First-principles data

## BaSr$_3$Pt$_5$ (space group Pbcm, #57)
DFT (r2SCAN) results
magnetic moment: 0.00 μ_B/atom

## CrNb$_{15}$O$_{13}$ (space group P4/mmm, #123)
DFT (r2SCAN) results
remark: the magnetic order is undecided
magnetic moment: 0.10 μ_B/atom

## V$_8$Si$_3$O$_{16}$ (space group P$\bar{4}$m2, #115)
r²SCAN+U results
magnetic moment: 0.00 μ_B/atom

## MnInO(AsO$_4$) (space group Cc, #9)
r²SCAN+U+rVV10 results
magnetic moment: 0.00 μ_B/atom